According to HISS, the neutral point defect V_La in trigonal La3Co2In4 (P3) (27-atom supercell) has an electronic DOS in a window of about ±0.4 eV centered on the Fermi energy of 0.301 states/eV per atom, a spin polarisation in the vicinity of the Fermi level of -6.94 %, a cell spin magnetic moment of 7.943 μ_B and a largest single-site spin moment (m_max) of 2.009 μ_B.
At the GGA-PBEsol level, orthorhombic SnSe2 (Fdd2) shows a ρ of 4.571 g cm⁻³, a mean nearest-neighbour (NN) spacing of 2.545 Å, a lattice constant a of 13.26 Å, a cell parameter along the b axis of 24.80 Å, a cell length c of 7.339 Å and a mean nearest-neighbour (NN) distance of tin for a coordination number of 4 of 2.548 Å. In the lab, SnSe2 (trigonal, P-3m1) shows a density of 6.01 g/cm³.
According to HSE, a (010)-oriented anticotunnite Li2O surface (t_film = 7.7 Å) has an electron affinity (EA) of 0.94 eV.
At the GGA-PBEsol level, a (110)-oriented cubic Ta2VFe surface (Fm-3m) (t_film = 8.7 Å) shows an electronic DOS in a window of about ±0.2 eV centered on the Fermi energy of 1.272 states/eV per atom.
At the r²SCAN level, the point defect Ca_Mg (site 3 of 3) in monoclinic Mg5In (C2/m) (site fraction 1/45) (remark: doubtful) shows an electronic DOS in a window of about ±0.4 eV centered on the Fermi energy of 0.374 states/eV per atom.
According to LDA, the (100) surface of Ti4MoIr3 (I4/mmm) (4.4 Å film) (remark: doubtful: it includes the strain energy of another functional's geometry) has a specific surface energy of 2.75 J m-2.
At the GGA-PBEsol level, the (110) surface of TiMnIrGe (F-43m) (8.4 Å film) shows a largest single-site spin moment (m_max) of 2.802 μ_B.
According to LDA, a (110)-oriented tetragonal ZrCd surface (P4/nmm) (t_film = 8.7 Å) has an electronic DOS in a window of about ±0.2 eV centered on the Fermi energy of 0.882 states/eV per atom.
According to SevenNet-0 (machine-learned potential), the point defect Ca_Y in tetragonal YZnGa2 (P4/mmm) (site fraction 1/8) has a ΔE_sub of 0.82 eV.
According to optB88-vdW, a (0001)-oriented rhombohedral La2Pd6P surface (R-3m) (t_film = 5.7 Å) has a work function φ of 4.53 eV.
According to r²SCAN+rVV10, the point defect Ti_Sc in cubic ScCu5 (F-43m) (site fraction 1/4) has an electronic DOS in a window of about ±0.4 eV centered on the Fermi energy of 0.508 states/eV per atom.
According to MEAM (force field), the (0001) surface of Mn3Co (P63/mmc) (5.8 Å film) has a specific surface energy of 1.47 J m-2.
At the r²SCANh level, the point defect In_Cu in cuprite (Cu2O) (site fraction 1/32) shows a calculated largest spacing between adjacent energy levels near the Fermi level of 1.621 eV and a calculated gap between the highest occupied and lowest unoccupied levels of 1.621 eV. Measurements on undoped Cu2O (Pn-3m) find a band gap of 2.0 eV (bulk).
According to HSE12s, monoclinic TiAlNb2C4 (C2/m) has a calculated band-gap energy of 0.00 eV.
At the MS-PBEl level, the point defect Pd_Pt in rhombohedral Pt2CuIn4 (R-3m) (site fraction 1/8) shows an electronic DOS in a window of about ±0.4 eV centered on the Fermi energy of 0.436 states/eV per atom.
According to GGA-PBEsol, triclinic ordered TiTa0.5Nb1.5 (P-1) has an electronic DOS in a window of about ±0.4 eV centered on the Fermi energy of 1.461 states/eV per atom.
At the GGA-PBEsol level, tetragonal V2MnRu3 (P4/mmm) (remark: not the ground state) shows an electronic DOS in a window of about ±0.2 eV centered on the Fermi energy of 0.802 states/eV per atom, a spin polarisation in the vicinity of the Fermi level of 22.23 %, a G_VRH of 106.3 GPa, an isotropic Young's modulus in the Voigt–Reuss–Hill (VRH) scheme of 278.3 GPa, an elastic stiffness c11 of 377.7 GPa and an elastic stiffness c12 of 206.8 GPa.
According to GGA-PBEsol, the point defect C_N in hexagonal Ti3GeN2 (P6_3/mmc) (site fraction 1/16) has an electronic DOS in a window of about ±0.4 eV centered on the Fermi energy of 0.455 states/eV per atom.
According to GAM, hexagonal Sr3Ca3Sn2Si (P-62c) has an E_form of -0.14 eV atom⁻¹.
According to PBEsol+D3(BJ), CaBiSe2Br (C2/m) (remark: doubtful: it includes the strain energy of another functional's geometry) has an E_form of -1.23 eV atom⁻¹.
At the PET-MAD-S 1.6 (machine-learned potential) level, PdAu5In2 (Pbam) shows an E_form of -0.20 eV atom⁻¹.
According to PET-OMat-S (machine-learned potential), the point defect Ca_Ta in L21 TaCo2Al (site fraction 1/8) has a ΔE_sub of 1.23 eV.
At the GGA-PBEsol level, a (010)-oriented orthorhombic HfFeB4 surface (Cmmm) (t_film = 9.0 Å) shows a work function φ of 4.72 eV.
According to GGA-PBEsol, BaIr2BP (I4mm) has an electronic DOS in a window of about ±0.4 eV centered on the Fermi energy of 0.273 states/eV per atom.
According to r²SCAN, Ge substituting for Ga in Sc2AgGa (P4/mmm) (1 in 8) has an electronic DOS in a window of about ±0.4 eV centered on the Fermi energy of 0.664 states/eV per atom.
At the LDA level, Pd3Au4Cu (C2/m) (remark: doubtful: it includes the strain energy of another functional's geometry) shows an E_form of -0.04 eV atom⁻¹.
At the MVS level, a sheet of PuI3 (Cmcm) (1 layer) shows a net spin moment of 1.25 μ_B/atom.
At the PET-OMat-S (machine-learned potential) level, monoclinic HgIn2PbCl4 (C2/m) shows an E_form of -1.00 eV atom⁻¹.
According to GGA-PBEsol, the (001) surface of InGa2AlS6 (C2/c) (6.2 Å film) has an electron affinity (EA) of 4.41 eV.
According to r²SCAN+D3(BJ)-ATM+SOC, the (101) surface of Sr4SnP (P4/mmm) (8.7 Å film) has a calculated band-gap energy of 0.00 eV.
At the GGA-PBEsol level, a (101)-oriented tetragonal Ba4Ga surface (I4/m) (t_film = 11.6 Å) shows a specific surface energy of 0.54 J m-2.
According to r²SCAN+D3(BJ)-ATM, cubic ordered SrMg0.5Zn0.5 (Fm-3m) has an electronic DOS in a window of about ±0.2 eV centered on the Fermi energy of 0.746 states/eV per atom and an average vF of 4.974 10⁵ m/s.